At the HSE12 level, P substituting for Se (PSe) (site 2 of 2) in As1 Bi1 Sc4 Se2 [P2/m] (1 in 8) shows a D(E) averaged from about 0.4 eV below to about 0.4 eV above E_F of 0.304 states/eV per atom.
At the DFT (PBEsol) level, a neutral Rh monovacancy (VRh) (5-fold site) in Al1 Ca2 Rh3 Si4 [P-4m2] (30-atom cell) shows a D(E) averaged from about 0.4 eV below to about 0.4 eV above E_F of 0.469 states/eV per atom.